Computed values

Compound, System, Method, Total spin-up minus spin-down population of the B atoms [electrons], Total spin-up minus spin-down population of the Be atoms [electrons], Total spin-up minus spin-down population of the C atoms [electrons], Total spin-up minus spin-down population of the N atoms [electrons]
zinc-blende boron nitride, "nearest-neighbor Be_B–C_N pair, -1 charge state, S = 1/2, near-C3v symmetry", PBEsol on HSE06 geometries, 0.07, 0.14, 0.50, 0.30